ZnCuAgSiS₄ (I4̄) by HSE03+SOC => calculated band-gap energy 2.14 eV